Relaxed structures from a DFT study of these cases:
- an As vacancy with added F near the interface of Al2O3 on cation-terminated In0.5Ga0.5As(001)
- an As vacancy near the interface of Al2O3 on cation-terminated In0.5Ga0.5As(001)

They can include metastable forms and reference structures, such as a clean host or a free molecule. Learned potentials proposed many of the starting structures, and made any amorphous part.

A periodic cell (Al58As47FGa28H2In28O98), relaxed in r2SCAN:
262
Lattice="11.849 0 0 0 11.7451 0 0.4268 0.5867 31.418" pbc="T T T"
In 6.526 5.637 0.036
In 0.464 0.13 0.068
Ga 9.1 3.149 0.118
O 7.875 10.604 0.143
Ga 2.663 3.331 0.259
In 11.418 6.621 0.296
In 6.135 0.075 0.47
Ga 2.912 9.196 0.876
Ga 8.975 9.29 0.869
As 4.395 4.753 1.55
As 7.649 1.832 1.682
As 10.236 4.737 1.699
As 1.674 1.696 1.841
As 7.529 7.485 1.769
As 1.545 7.496 1.851
As 10.551 10.8 1.903
As 4.421 10.662 2.035
In 0.052 3.255 3.143
In 5.948 3.299 3.13
Ga 9.026 0.389 3.247
Ga 3.106 6.108 3.208
Ga 8.855 6.1 3.299
In 5.997 8.982 3.307
In 0.083 9.142 3.348
Ga 3.008 0.4 3.42
As 7.632 10.567 4.64
As 10.306 1.885 4.736
As 1.695 4.665 4.662
As 10.295 7.592 4.706
As 4.46 1.849 4.766
As 7.497 4.672 4.798
As 4.333 7.61 4.756
As 1.685 10.602 4.815
In 0.117 6.168 6.148
Ga 8.943 9.094 6.146
In 6.048 0.285 6.153
In 11.884 0.365 6.188
Ga 3.06 3.295 6.221
Ga 3.035 9.121 6.228
Ga 8.949 3.26 6.253
In 5.869 6.136 6.3
As 7.586 7.624 7.63
As 1.624 7.699 7.642
As 4.445 10.566 7.64
As 10.264 10.618 7.603
As 1.727 1.767 7.668
As 7.563 1.788 7.685
As 10.405 4.713 7.704
As 4.189 4.777 7.849
Ga 3.056 0.235 9.114
Ga 8.928 0.292 9.12
In 5.942 3.288 9.126
Ga 8.988 6.197 9.104
In 5.995 9.072 9.123
In 11.835 9.151 9.069
In 11.923 3.089 9.161
Ga 2.66 6.252 9.379
As 4.442 1.684 10.562
As 10.321 1.689 10.643
As 7.634 4.706 10.555
As 4.391 7.595 10.581
As 10.385 7.583 10.577
As 1.661 10.532 10.557
As 7.63 10.511 10.581
F 1.581 3.562 10.902
In 0.591 6.103 11.497
Ga 9.055 3.302 12.046
In 6.013 6.129 12.045
Ga 8.98 9.003 12.032
Ga 3.047 9.063 12.014
In 6.109 0.295 12.054
Ga 3.005 2.94 12.074
In 11.937 11.946 12.098
As 10.607 4.773 13.309
As 4.333 4.606 13.393
As 4.441 10.515 13.386
As 7.676 1.845 13.486
As 1.677 7.581 13.465
As 7.651 7.552 13.548
As 10.3 10.455 13.51
As 1.624 1.696 13.603
Ga 3.106 11.948 14.824
Ga 9.002 0.297 14.893
Ga 3.05 6.099 14.896
Ga 9.136 6.051 14.928
In 6.013 9.103 14.904
In 5.947 3.198 14.955
In 11.823 8.922 15.005
In 11.9 3.275 15.051
As 1.615 10.62 16.213
As 4.523 1.477 16.339
As 7.475 10.757 16.297
As 7.703 4.534 16.416
As 4.523 7.505 16.366
As 10.395 1.599 16.469
As 1.774 4.699 16.469
As 10.398 7.409 16.65
Ga 2.932 8.997 17.412
Ga 8.785 9.102 17.471
Ga 3.079 2.911 17.617
In 6.49 6.409 17.759
In 0.443 0.473 17.993
Ga 8.882 2.817 17.966
O 1.55 7.973 18.164
In 6.106 0.391 18.276
In 0.506 6.171 18.293
O 7.405 8.152 18.366
O 1.639 2.111 18.574
O 7.874 1.494 18.911
O 4.352 3.33 18.93
H 9.618 3.731 18.983
O 2.857 9.996 19.08
O 8.784 10.153 19.1
O 3.4 6.024 19.501
O 4.359 0.695 19.595
Al 1.386 8.978 19.584
Al 7.256 9.288 19.737
O 5.764 10.248 19.661
O 0.76 4.618 19.757
Al 4.609 4.839 19.767
O 6.108 5.822 19.762
O 11.539 9.337 19.834
O 11.684 11.767 19.93
Al 1.182 2.947 20.062
Al 10.223 10.636 20.113
Al 4.075 10.778 20.136
O 11.814 6.953 20.464
Al 4.407 2.246 20.564
Al 8.05 1.476 20.734
O 11.498 2.499 20.814
O 6.309 2.205 20.884
Al 3.136 6.813 20.986
O 2.294 8.315 20.951
O 9.61 0.487 21.103
O 2.633 2.927 21.08
Al 0.499 5.511 21.24
O 7.237 8.204 21.176
Al 6.239 6.709 21.336
Al 11.041 8.338 21.332
O 4.79 4.028 21.36
O 9.625 9.537 21.4
O 8.605 3.096 21.489
Al 11.461 0.838 21.614
O 3.227 10.618 21.792
Al 10.332 3.283 21.938
Al 6.745 3.689 21.895
O 7.381 11.93 21.913
O 2.164 5.66 21.985
O 4.594 6.931 21.971
O 4.342 1.203 22.166
O 11.001 4.906 22.228
O 6.97 5.439 22.342
O 1.282 0.921 22.378
Al 3.108 4.077 22.428
O 9.93 7.39 22.469
Al 8.528 8.553 22.486
O 0.37 9.046 22.524
Al 2.189 9.249 22.467
Al 6.022 1.09 22.603
Al 9.014 11.494 22.799
Al 2.91 12.109 22.81
O 10.898 11.439 23.017
O 11.045 2.322 23.251
O 6.56 2.699 23.348
Al 10.32 6.025 23.482
O 1.641 3.744 23.603
O 2.918 8.099 23.632
O 4.197 4.753 23.687
O 8.582 9.963 23.66
Al 1.072 2.056 23.786
Al 3.84 6.559 23.79
O 7.631 7.688 23.823
Al 11.836 10.222 23.814
O 8.87 1.166 23.949
Al 7.317 5.983 24.029
O 1.822 10.329 24.066
O 8.988 5.172 24.232
O 6.203 0.463 24.374
O 2.83 1.287 24.352
O 11.786 6.357 24.442
Al 7.363 1.781 24.598
Al 1.217 5.101 24.727
O 5.303 6.804 24.739
Al 10.344 1.68 24.899
Al 8.2 8.94 25.091
Al 2.431 8.978 25.096
O 12.121 1.445 25.232
Al 5.066 4.673 25.244
O 6.832 4.791 25.243
O 11.047 9.556 25.237
O 2.665 5.934 25.251
O 6.376 9.545 25.39
O 9.494 7.563 25.555
Al 8.565 4.143 25.711
Al 11.429 7.767 25.705
O 10.264 3.358 25.785
Al 3.718 1.471 25.88
Al 5.419 8.157 25.893
Al 6.1 11.228 25.852
O 4.65 3.039 25.965
O 7.855 2.521 26.069
O 1.27 8.313 26.213
O 3.753 8.756 26.223
O 9.773 0.498 26.277
O 1.061 4.304 26.312
O 4.596 11.811 26.538
O 8.611 9.701 26.692
Al 10.308 10.505 26.7
Al 0.762 1.05 26.845
O 4.559 5.369 26.916
Al 2.643 5.111 27.024
O 2.417 1.497 27.123
Al 11.443 3.67 27.095
O 11.161 6.574 27.061
Al 9.396 6.655 27.062
O 6.585 7.478 27.093
O 12.118 11.176 27.07
O 6.967 12.05 27.21
O 8.749 5.041 27.259
Al 8.481 1.273 27.368
Al 2.619 8.102 27.606
Al 4.882 3.668 27.738
O 11.572 2.073 27.874
O 1.937 6.457 27.988
Al 7.641 8.844 28.035
Al 5.616 6.338 28.142
O 3.128 3.816 28.213
O 10.833 9.457 28.222
O 4.179 7.568 28.426
Al 5.431 12.105 28.358
O 4.934 2.095 28.471
O 8.837 2.666 28.542
O 6.294 4.616 28.482
Al 12.127 6.214 28.462
O 8.875 7.468 28.472
O 6.065 9.718 28.45
Al 12.221 10.424 28.633
Al 8.039 4.221 28.728
O 11.767 4.501 28.692
O 1.97 9.529 28.7
Al 3.099 1.961 28.759
O 9.244 12.051 28.827
O 3.724 11.906 29.148
Al 10.557 1.431 29.229
Al 5.204 8.574 29.447
Al 9.997 8.481 29.47
O 8.442 9.506 29.525
O 11.442 7.188 29.697
O 11.754 11.785 29.728
O 6.196 7.12 29.762
Al 3.034 10.481 29.772
Al 8.081 11.164 29.798
O 6.526 12.035 29.843
O 1.738 2.144 29.925
Al 0.649 3.546 30.03
O 8.338 4.752 30.446
O 10.9 2.69 30.581
O 4.189 9.393 30.604
H 4.135 3.285 30.705
O 1.489 4.667 31.082
O 10.452 8.823 31.194
O 2.142 10.796 31.255

A periodic cell (Al58As47FGa28H2In28O98, charge +2), relaxed in HSE06:
262
Lattice="11.849 0 0 0 11.7451 0 0.4268 0.5867 31.418" pbc="T T T"
In 0.487 0.123 0.031
In 6.526 5.633 0.005
Ga 9.101 3.145 0.078
O 7.867 10.593 0.115
Ga 2.651 3.317 0.201
In 11.44 6.627 0.263
In 6.155 0.074 0.443
Ga 2.932 9.194 0.834
Ga 8.977 9.287 0.817
As 4.4 4.747 1.512
As 7.657 1.826 1.663
As 10.273 4.73 1.651
As 7.542 7.475 1.737
As 1.689 1.684 1.81
As 1.55 7.513 1.837
As 10.557 10.8 1.862
As 4.447 10.653 2.004
In 0.059 3.235 3.086
In 5.94 3.29 3.063
Ga 3.132 6.121 3.15
Ga 9.042 0.389 3.21
Ga 8.909 6.099 3.222
In 6.029 8.988 3.257
In 0.097 9.172 3.31
Ga 3.033 0.39 3.37
As 1.707 4.662 4.595
As 7.65 10.568 4.619
As 4.481 1.833 4.726
As 10.338 1.87 4.713
As 7.546 4.648 4.683
As 4.356 7.632 4.717
As 10.319 7.612 4.664
As 1.684 10.636 4.798
In 0.118 6.139 6.049
In 6.062 0.279 6.114
Ga 3.031 3.257 6.12
In 6.016 6.181 6.117
Ga 8.984 9.114 6.111
In 11.918 0.404 6.205
Ga 8.943 3.25 6.171
Ga 3.065 9.168 6.165
As 7.608 1.753 7.646
As 4.434 4.671 7.624
As 10.343 4.753 7.597
As 1.635 7.683 7.568
As 7.588 7.67 7.598
As 4.438 10.609 7.636
As 10.336 10.588 7.606
As 1.693 1.879 7.723
Ga 3.341 6.481 8.765
Ga 8.967 6.207 9.036
Ga 3.034 0.296 9.092
Ga 8.981 0.281 9.092
In 6.06 3.251 9.123
In 11.809 3.261 9.136
In 6.026 9.136 9.092
In 11.909 9.133 9.087
As 10.341 7.615 10.534
As 1.668 10.57 10.547
As 4.453 1.74 10.553
As 10.339 1.719 10.623
F 0.802 4.685 10.598
As 7.671 4.715 10.551
As 4.454 7.603 10.592
As 7.638 10.546 10.578
Ga 8.967 3.209 12.044
Ga 8.969 9.041 12.043
Ga 2.988 9.051 11.969
In 6.072 0.268 12.058
In 6.099 6.134 12.058
In 11.813 6.107 12.062
In 11.93 11.969 12.078
Ga 3.328 2.903 12.345
As 4.394 10.487 13.366
As 7.616 1.796 13.519
As 4.458 4.686 13.514
As 1.664 7.55 13.463
As 10.325 10.471 13.512
As 1.606 1.767 13.561
As 10.344 4.596 13.574
As 7.654 7.592 13.583
Ga 3.085 11.963 14.813
In 5.996 9.141 14.917
Ga 8.997 12.022 14.915
Ga 3.037 6.109 14.97
In 11.822 8.938 15.038
In 5.992 3.179 15.071
Ga 9.021 6.074 15.087
In 11.925 3.24 15.184
As 1.59 10.656 16.22
As 7.459 10.763 16.323
As 4.509 1.454 16.358
As 4.508 7.555 16.375
As 10.375 1.571 16.509
As 7.657 4.554 16.546
As 1.774 4.71 16.529
As 10.401 7.428 16.684
Ga 2.913 9.035 17.433
Ga 8.771 9.107 17.507
Ga 3.08 2.891 17.665
In 6.419 6.444 17.823
In 0.425 0.476 18.04
Ga 8.883 2.802 18.037
O 1.53 8.004 18.163
In 6.104 0.382 18.329
In 0.517 6.196 18.364
O 7.382 8.166 18.382
O 1.617 2.117 18.587
O 7.861 1.485 18.938
O 4.353 3.332 18.947
H 9.655 3.724 19.017
O 2.847 10.016 19.085
O 8.773 10.157 19.112
O 3.378 6.015 19.515
O 4.357 0.703 19.595
Al 1.378 8.992 19.602
O 5.763 10.268 19.665
O 0.741 4.613 19.773
Al 4.584 4.832 19.807
O 6.073 5.83 19.788
Al 7.249 9.294 19.767
O 11.531 9.336 19.842
O 11.667 11.764 19.946
Al 1.172 2.945 20.089
Al 10.213 10.636 20.142
Al 4.067 10.791 20.156
O 11.813 6.944 20.46
Al 4.407 2.241 20.597
Al 8.039 1.47 20.771
O 11.483 2.495 20.817
O 6.303 2.203 20.899
O 2.295 8.315 20.945
Al 3.121 6.805 21.005
O 9.597 0.478 21.118
O 2.63 2.926 21.089
O 7.218 8.201 21.188
Al 0.482 5.503 21.263
Al 11.035 8.332 21.338
O 4.779 4.014 21.382
Al 6.224 6.706 21.366
O 9.611 9.514 21.393
O 8.598 3.091 21.497
Al 11.445 0.848 21.651
O 3.218 10.614 21.79
Al 10.322 3.28 21.948
Al 6.74 3.679 21.918
O 7.373 11.926 21.93
O 2.146 5.654 21.991
O 4.578 6.919 21.98
O 4.339 1.175 22.172
O 10.985 4.902 22.241
O 1.28 0.921 22.385
Al 3.094 4.077 22.445
O 6.959 5.429 22.352
O 9.929 7.38 22.464
Al 8.526 8.539 22.493
O 0.371 9.039 22.517
Al 2.187 9.243 22.467
Al 6.015 1.077 22.631
Al 9.008 11.488 22.817
Al 2.898 12.094 22.824
O 10.893 11.421 23.014
O 11.04 2.296 23.238
O 6.556 2.683 23.36
Al 10.307 6.03 23.5
O 1.632 3.742 23.606
O 2.915 8.093 23.624
O 4.186 4.752 23.695
O 8.583 9.951 23.657
Al 1.077 2.053 23.792
Al 3.836 6.556 23.808
O 7.63 7.68 23.825
Al 11.838 10.212 23.808
O 8.872 1.159 23.957
Al 7.306 5.981 24.041
O 1.827 10.325 24.049
O 8.976 5.172 24.238
O 6.206 0.456 24.389
O 2.827 1.281 24.357
O 11.785 6.357 24.438
Al 7.367 1.771 24.608
Al 1.215 5.106 24.727
O 5.309 6.803 24.737
Al 10.34 1.681 24.909
Al 8.204 8.935 25.091
Al 2.434 8.973 25.085
O 12.117 1.461 25.234
Al 5.064 4.663 25.244
O 6.825 4.78 25.243
O 2.663 5.937 25.249
O 11.056 9.553 25.233
O 6.385 9.545 25.399
O 9.502 7.56 25.541
Al 8.562 4.142 25.712
Al 11.434 7.77 25.698
O 10.265 3.361 25.779
Al 3.719 1.472 25.884
Al 5.426 8.157 25.892
Al 6.107 11.224 25.869
O 4.643 3.039 25.969
O 7.864 2.519 26.068
O 1.278 8.314 26.202
O 3.758 8.761 26.204
O 9.778 0.503 26.282
O 1.06 4.314 26.31
O 4.608 11.824 26.55
O 8.625 9.697 26.685
Al 10.316 10.507 26.691
Al 0.761 1.06 26.841
O 4.556 5.368 26.909
Al 2.644 5.114 27.017
Al 9.401 6.656 27.048
O 2.417 1.497 27.121
Al 11.444 3.676 27.084
O 11.164 6.58 27.05
O 6.596 7.476 27.086
O 12.119 11.186 27.056
O 6.973 12.057 27.218
O 8.75 5.046 27.253
Al 8.487 1.281 27.369
Al 2.627 8.105 27.585
Al 4.875 3.678 27.733
O 11.58 2.086 27.876
O 1.947 6.463 27.98
Al 7.662 8.837 28.027
Al 5.62 6.339 28.124
O 3.123 3.822 28.209
O 10.849 9.464 28.209
Al 5.432 12.138 28.35
Al 12.136 6.218 28.44
O 4.191 7.577 28.398
O 4.932 2.115 28.48
O 8.831 2.674 28.54
O 6.29 4.622 28.473
O 8.891 7.467 28.463
O 6.104 9.712 28.458
Al 12.234 10.431 28.61
Al 3.101 1.97 28.746
Al 8.032 4.224 28.712
O 11.765 4.51 28.679
O 1.981 9.541 28.677
O 9.243 12.062 28.829
O 3.733 11.92 29.14
Al 10.563 1.428 29.216
Al 10.018 8.481 29.448
Al 5.216 8.572 29.422
O 8.47 9.504 29.515
O 11.468 7.195 29.68
Al 3.048 10.486 29.741
O 11.767 11.79 29.712
O 6.186 7.111 29.755
Al 8.067 11.155 29.763
O 6.524 12.046 29.835
O 1.749 2.153 29.927
Al 0.644 3.545 30.002
O 8.322 4.752 30.44
O 10.896 2.693 30.565
O 4.195 9.391 30.575
H 4.167 3.293 30.682
O 1.48 4.657 31.066
O 10.466 8.804 31.181
O 2.162 10.799 31.231

A periodic cell (Al58As47FGa28H2In28O98, charge +2), relaxed in HSE06:
262
Lattice="11.849 0 0 0 11.7451 0 0.4268 0.5867 31.418" pbc="T T T"
In 0.494 0.113 0.033
In 6.535 5.625 0.005
Ga 9.112 3.137 0.076
O 7.88 10.586 0.114
Ga 2.661 3.301 0.201
In 11.45 6.615 0.259
In 6.168 0.067 0.444
Ga 2.942 9.185 0.832
Ga 8.989 9.278 0.816
As 4.427 4.723 1.521
As 7.679 1.813 1.664
As 10.287 4.719 1.65
As 7.561 7.462 1.74
As 1.703 1.671 1.811
As 1.57 7.492 1.826
As 10.574 10.782 1.87
As 4.464 10.639 2.002
In 0.075 3.224 3.085
In 5.981 3.28 3.078
Ga 3.154 6.106 3.145
Ga 9.058 0.375 3.214
Ga 8.928 6.085 3.227
In 6.047 8.976 3.256
In 0.114 9.137 3.303
Ga 3.054 0.377 3.367
As 1.72 4.655 4.591
As 7.671 10.55 4.623
As 4.509 1.819 4.72
As 10.357 1.857 4.716
As 7.596 4.63 4.711
As 4.384 7.609 4.714
As 10.34 7.587 4.677
As 1.711 10.6 4.778
In 6.088 0.267 6.115
Ga 3.058 3.254 6.099
In 0.137 6.117 6.07
In 6.047 6.165 6.121
Ga 9.002 9.092 6.118
In 11.925 0.348 6.168
Ga 9.002 3.237 6.216
Ga 3.091 9.143 6.158
As 1.748 1.792 7.645
As 4.448 4.667 7.615
As 7.63 7.635 7.614
As 1.651 7.675 7.572
As 4.477 10.57 7.623
As 10.346 10.57 7.614
As 7.627 1.746 7.654
As 10.445 4.71 7.689
Ga 3.367 6.481 8.76
Ga 3.093 0.273 9.07
Ga 8.989 0.271 9.097
In 11.936 3.093 9.143
In 6.041 3.219 9.122
Ga 8.989 6.157 9.068
In 6.059 9.112 9.094
In 11.938 9.135 9.096
As 4.406 1.756 10.548
As 10.333 7.637 10.54
As 1.661 10.607 10.543
As 10.342 1.706 10.645
As 7.629 4.718 10.556
As 4.45 7.618 10.592
As 7.615 10.572 10.589
F 1.629 3.924 10.813
Ga 2.988 9.098 11.946
In 6.027 0.319 12.048
Ga 2.935 3.103 11.995
Ga 8.946 3.227 12.019
In 6.038 6.119 12.088
Ga 8.925 9.061 12.054
In 11.912 11.961 12.131
In 11.663 6.37 12.357
As 4.309 4.651 13.4
As 4.388 10.511 13.368
As 1.598 1.784 13.541
As 7.597 1.824 13.509
As 1.692 7.664 13.546
As 10.284 10.472 13.535
As 10.307 4.586 13.607
As 7.621 7.585 13.581
Ga 3.071 12.01 14.786
Ga 8.964 0.304 14.923
In 5.978 9.151 14.916
In 5.885 3.21 14.976
Ga 3.042 6.1 14.956
Ga 8.966 6.077 15.115
In 11.79 9.006 15.117
In 11.93 3.221 15.18
As 1.597 10.705 16.234
As 4.498 1.473 16.347
As 7.44 10.77 16.326
As 4.491 7.563 16.37
As 10.349 1.591 16.517
As 7.564 4.545 16.509
As 1.76 4.721 16.523
As 10.375 7.427 16.698
Ga 2.9 9.049 17.428
Ga 8.752 9.114 17.513
Ga 3.071 2.904 17.661
In 6.395 6.457 17.823
In 0.408 0.499 18.047
Ga 8.835 2.827 18.019
O 1.515 8.017 18.155
In 6.091 0.393 18.324
In 0.513 6.201 18.366
O 7.364 8.174 18.387
O 1.609 2.132 18.587
O 7.847 1.492 18.935
O 4.345 3.337 18.947
H 9.581 3.782 18.99
O 2.841 10.018 19.087
O 8.764 10.162 19.118
O 3.376 6.022 19.515
O 4.347 0.708 19.591
Al 1.372 8.997 19.603
O 5.754 10.275 19.671
O 0.739 4.621 19.777
Al 4.581 4.837 19.807
O 6.069 5.833 19.79
Al 7.238 9.301 19.773
O 11.524 9.341 19.843
O 11.663 11.768 19.951
Al 1.169 2.954 20.091
Al 10.207 10.641 20.144
Al 4.06 10.796 20.156
O 11.811 6.951 20.461
Al 4.401 2.246 20.596
Al 8.035 1.473 20.768
O 11.478 2.501 20.814
O 6.298 2.205 20.9
O 2.291 8.318 20.945
Al 3.119 6.81 21.006
O 9.593 0.482 21.118
O 2.626 2.93 21.091
O 7.215 8.205 21.193
Al 0.48 5.51 21.267
Al 11.032 8.337 21.339
O 4.776 4.017 21.382
Al 6.223 6.708 21.367
O 9.608 9.521 21.398
O 8.594 3.094 21.496
Al 11.441 0.854 21.653
O 3.214 10.616 21.79
Al 10.319 3.285 21.948
Al 6.738 3.682 21.917
O 7.37 11.928 21.929
O 2.145 5.658 21.993
O 4.577 6.921 21.982
O 4.336 1.177 22.169
O 10.982 4.906 22.243
O 1.278 0.924 22.385
Al 3.093 4.081 22.445
O 6.957 5.432 22.354
O 9.928 7.384 22.465
Al 8.524 8.543 22.495
O 0.369 9.043 22.517
Al 2.185 9.245 22.467
Al 6.012 1.08 22.628
Al 9.005 11.49 22.816
Al 2.896 12.096 22.823
O 10.89 11.425 23.017
O 11.039 2.298 23.236
O 6.553 2.686 23.36
Al 10.306 6.034 23.502
O 1.632 3.745 23.607
O 2.914 8.094 23.624
O 4.186 4.753 23.696
O 8.581 9.954 23.66
Al 1.077 2.056 23.791
Al 3.838 6.557 23.809
O 7.632 7.681 23.829
Al 11.838 10.215 23.809
O 8.87 1.161 23.956
Al 7.305 5.982 24.043
O 1.826 10.326 24.051
O 8.977 5.173 24.24
O 6.205 0.457 24.388
O 2.827 1.282 24.357
O 11.787 6.359 24.437
Al 7.365 1.773 24.607
Al 1.217 5.109 24.728
O 5.312 6.804 24.737
Al 10.341 1.68 24.906
Al 8.207 8.935 25.093
Al 2.436 8.975 25.085
O 12.118 1.461 25.233
Al 5.066 4.659 25.243
O 6.827 4.779 25.244
O 11.058 9.553 25.233
O 2.665 5.938 25.25
O 6.388 9.544 25.401
O 9.507 7.558 25.541
Al 8.565 4.14 25.711
Al 11.438 7.77 25.699
O 10.267 3.359 25.778
Al 3.722 1.468 25.882
Al 5.429 8.156 25.893
Al 6.11 11.223 25.866
O 4.647 3.035 25.967
O 7.865 2.518 26.069
O 1.281 8.314 26.204
O 3.761 8.76 26.203
O 9.782 0.5 26.279
O 1.063 4.313 26.309
O 4.611 11.821 26.549
O 8.63 9.694 26.687
Al 10.32 10.505 26.692
Al 0.765 1.057 26.838
O 4.561 5.364 26.908
Al 2.648 5.111 27.016
O 11.169 6.576 27.048
Al 9.406 6.652 27.047
O 2.421 1.492 27.121
Al 11.447 3.672 27.083
O 6.602 7.473 27.086
O 12.123 11.184 27.055
O 6.978 12.053 27.216
O 8.754 5.042 27.253
Al 8.491 1.277 27.367
Al 2.632 8.102 27.584
Al 4.881 3.674 27.731
O 11.586 2.082 27.875
O 1.953 6.46 27.98
Al 7.67 8.832 28.028
Al 5.627 6.334 28.123
O 3.128 3.817 28.207
O 10.856 9.458 28.208
Al 5.44 12.134 28.35
Al 12.142 6.212 28.437
O 4.198 7.573 28.395
O 4.938 2.111 28.478
O 8.837 2.668 28.54
O 6.296 4.617 28.472
O 8.897 7.461 28.463
O 6.113 9.708 28.461
Al 0.391 10.426 28.608
Al 3.108 1.964 28.745
Al 8.038 4.218 28.712
O 11.773 4.504 28.68
O 1.988 9.538 28.677
O 9.251 12.055 28.825
O 3.742 11.915 29.14
Al 10.57 1.422 29.214
Al 10.027 8.475 29.447
Al 5.224 8.566 29.421
O 8.478 9.497 29.517
O 11.474 7.187 29.678
Al 3.055 10.482 29.74
O 11.773 11.785 29.712
O 6.191 7.103 29.756
Al 8.077 11.149 29.762
O 6.535 12.043 29.835
O 1.758 2.146 29.928
Al 0.654 3.538 30.001
O 8.331 4.743 30.441
O 10.906 2.686 30.564
O 4.203 9.386 30.573
H 4.179 3.287 30.679
O 1.492 4.647 31.069
O 10.479 8.797 31.18
O 2.173 10.792 31.233
